An O atom (bonded to 2 In and 2 Zn at 2.00 to 2.21 Å) in InGaZnO4 in a low-density amorphous state at 5.53 g/cm³ (defect-free, quenched sample 6) was studied in r2SCAN with semicore states (remark: such values missed their lab check; a learned potential made the glass), where its C_Q(¹⁷O) equals 2.28 MHz. Within rev-vdW-DF2, the band of the bend of OH bonded to Si (the highest in wavenumber of 3 such; one mode per cell) at the reacting site after the step Mo(CO)6 → Mo(CO)5* + CO on low-cristobalite SiO2(101) (single-silanol coverage: 4.9 nm⁻²) (1.6 nm² cell) (remark: such values missed their lab check in r2SCAN+rVV10; the product may have lower forms) is found to have a harmonic frequency of 941 cm⁻¹.